Simulation summary

| Crystal | Symmetry | Method | Computed bandgap [eV] |
|---|---|---|---|
| cubic Ba6PuO8 | Fm-3m | r²SCAN | 0.91 |
| trigonal SrIn2Ge2 | P-3m1 | r²SCAN | 0.00 |
| orthorhombic Cs2TlMgCl5 | Immm | HSE06 | 5.33 |
| orthorhombic Ni2Mn3O8 | Pmn21 | HSE06 | 2.95 |